At the r2SCAN+rVV10 level, La₂Ga₂Te [R3̄m, rhombohedral] shows a volume of 27.8 Å^3/atom.

According to DFT-r2SCAN, Ba₄Bi₂HgZnO₁₂ [R3̄, rhombohedral] has a volume of 14.9 Å^3/atom.

According to DFT-r2SCAN, Y₄As₃Se [I4/mmm, tetragonal] has a volume of 24.4 Å^3/atom.

According to DFT-PBEsol, MgPdCu2AuBi [Cm] has a volume of 16.7 Å^3/atom.

According to DFT-r2SCAN, LiCaN [Pca2₁, orthorhombic] has a volume of 14.2 Å^3/atom.

According to DFT-r2SCAN, Al₄GeO₈ [P4̄m2, tetragonal] has a volume of 9.2 Å^3/atom.

At the DFT-r2SCAN level, SnSb₄As₃ [P3̄m1, trigonal] shows a volume of 28.7 Å^3/atom.

According to rev-vdW-DF2, CuTe₅ [C2/m, monoclinic] has a volume of 28.2 Å^3/atom.

At the r2SCAN+rVV10 level, CuGe₂AsTe [P2₁/c, monoclinic] shows a volume of 23.9 Å^3/atom.

According to r2SCAN+rVV10, Mg₂Ti₆Zn [Fmmm, orthorhombic] has a volume of 17.7 Å^3/atom.

According to DFT-r2SCAN, Ti₃GeC₂ MAX phase has a volume of 12.3 Å^3/atom.

According to r2SCAN+rVV10, TaRuOsIn [F4̄3m, cubic] has a volume of 15.9 Å^3/atom.